The reaction O-H* + Ru(dmpd)2 → O-Ru(dmpd)* + Hdmpd (Ru(dmpd)2 = bis(2,4-dimethylpentadienyl)ruthenium) at a full inhibitor layer of bis(dimethylamino)dimethylsilane (bound by SiMe2(NMe2)2 + H* → SiC4H12N* + C2H7N; 0.7 per nm²) on methylated amorphous SiO2 (a model of SiOCH), with 2.8 Si-CH3 and 1.4 OH per nm² (1.45 nm² cell, gas at 10 Pa) was studied in transition-state theory on ωB97M-V//r2SCAN+rVV10 (remark: not checked against measurements; a higher saddle may lie on the way; from a constrained structure, not a true saddle; one patch of a glass that a learned potential made; the slab may have a lower form; the true top may be higher; with estimated vibrations), where its Arrhenius activation energy referenced to the adsorbed state at 250 °C equals 2.85 eV, its log10 of the rate constant from the adsorbed state in s⁻¹ at 250 °C equals -13.0, its log10(k_rev/s⁻¹) at 250 °C equals 10.6 and its log10 of the reactive uptake coefficient at 250 °C equals -25.1.
the gas-phase dissociative electron attachment e⁻ + FeCl(CO) → Fe(CO) + Cl⁻ was studied in r2SCAN-D4//ωB97X-D3(BJ) (remark: not checked against measurements; a ground state's spin is unsure), where its thermodynamic threshold energy at 0 K equals 1.29 eV.
a free-standing (101) film of 5 cation layers cut from tetragonal (P42/nmc) HfO2 (indexed on a 3.6 × 3.6 × 5.2 Å cell, at -3% biaxial strain, bare) was studied in r2SCAN on r2SCAN+rVV10 geometries (remark: not checked against measurements), where its surface formation energy (mean of both faces, relative to the equally strained crystal) equals 1.32 J m⁻², its total energy minus that of the strain-free bulk P21/c structure equals 475.7 meV per cation, its energy of the equally strained parent crystal relative to the unstrained bulk monoclinic (P21/c) phase equals 128.7 meV per cation and its magnitude of the vacuum-level offset between the two faces equals 0.00 eV.
the reaction BC* → B* + C* on Ni-terminated δ-Ni2Si(100) (axes b < a < c) was studied in rev-vdW-DF2 (remark: not checked against measurements), where its ΔrE for separately adsorbed species equals 0.64 eV.
Within HISS, a regular Si-O bond near the interface of SiO2 on the polar faces of GaN (1.3 Å into the amorphous SiO2 from interface 1, the Ga face, (0001), of GaN against SiO2, total charge 0, reaction: Si-O + H2O → Si-OH + H-O) (remark: one path at one site in one model; an end point may not be fully relaxed; more than one step, with one saddle converged; not checked against measurements) is found to have an ETS − EIS of 2.21 eV.
Within r2SCAN+rVV10, a shorted capacitor of tetragonal (P4mm) BaTiO3 (001) between TiN(001) electrodes (16 cation planes thick, ending in TiO2 below and BaO above, rock-salt TiN strained to fit the film, abrupt single-domain model, polarized toward the top interface, planes counted from the interface that the polarization points away from) (remark: not checked against measurements; the electrode is strained by up to 6.1%) is found to have a local cation–anion polar displacement normal to the interface at cation plane 7 of 0.12 Å, a local cation–anion polar displacement normal to the interface at cation plane 8 of 0.10 Å, a local cation–anion polar displacement normal to the interface at cation plane 9 of 0.12 Å, a local cation–anion polar displacement normal to the interface at cation plane 10 of 0.10 Å, a local cation–anion polar displacement normal to the interface at cation plane 11 of 0.11 Å and a local cation–anion polar displacement normal to the interface at cation plane 12 of 0.09 Å.
AlN (wurtzite), Sc content 8.33% of cation sites ((0001) film at 0% biaxial strain, one quasi-random Al44Sc4N48 cell) was studied in DFT-PBEsol (remark: not checked against measurements), where its static dielectric tensor component ε11 = ε22 at constant strain (3 ∥ c) equals 8.70 and its static relative permittivity εr along c at constant strain equals 10.67.
the gas-phase dissociation SiH2(NEt2)2 → SiH(NEt2)2 + H was studied in ωB97M-V//ωB97X-D3(BJ) (remark: not checked against measurements), where its bond dissociation energy at 0 K equals 3.98 eV.
Within LAK on r2SCAN geometries, an O atom (bonded to 1 In, 1 Ga and 1 Zn; 3.66 Å from the defect) at an O vacancy (charge +2; the missing O was bonded to 1 In, 1 Ga and 1 Zn; nearest metals Ga at 1.8 Å, Zn at 1.8 Å, In at 2.2 Å, Zn at 2.8 Å and Zn at 3.3 Å) in amorphous InGaZnO₄ with a low mass density of 5.53 g cm⁻³ (remark: such values missed their lab check; a learned potential made the glass; the sign means little, as η is near 1) is found to have a C_Q(¹⁷O) of -3.51 MHz.
Within LC-ωPBE-D3(BJ)/SMD//B3LYP-D4 with no outer waters, the aqueous conversion of [As(C3H2O4)(OH)4]⁻ (trigonal bipyramidal, singlet, ligand bound by 1 carboxyl O) to [As(C3H3O4)(OH)5]⁻ (octahedral, singlet, ligand bound by 1 carboxyl O, protonated at carboxyl O) (balanced by liquid water; ligand, in any protonation state: malonate) (remark: not checked against measurements) is found to have a Gibbs energy change under standard-state conditions at 25 °C of 19.5 kJ mol⁻¹.
Within DFT-r2SCAN, an In atom (neighbours O at 2.15, 2.16, 2.17 and 2.23 Å; nearest metal Zn at 2.95 Å; 1.94 Å from the defect) with the most spin in its sphere at an O vacancy (charge +1; the missing O was bonded to 4 In; nearest metals In at 1.9 Å, In at 2.1 Å, In at 2.4 Å, In at 2.9 Å and In at 3.7 Å) in amorphous indium-zinc oxide (5:1 In:Zn) (remark: not checked against measurements; a learned potential made the glass; it may ionize in a larger cell; this method's Ga and In couplings were 30 to 70% too small in two measured radicals; the isotropic part lacks core polarization; this form is never the stable one in HSE06) is found to have an isotropic hyperfine interaction with the indium-115 nucleus of 2981 MHz, a smallest-magnitude eigenvalue of the In-115 hyperfine matrix of 2918 MHz, an intermediate-magnitude principal value of the ¹¹⁵In hyperfine tensor of 2921 MHz and a principal hyperfine parameter Aii of ¹¹⁵In (largest in magnitude) of 3104 MHz.
the Σ7 (0001) twist grain boundary in hcp Re was studied in DFT-r2SCAN (remark: not checked against measurements), where its work of separation from the relaxed surface energies of the pristine crystal equals 4.65 J m⁻² and its ideal brittle fracture energy of the perfect lattice on the GB planes equals 5.53 J m⁻².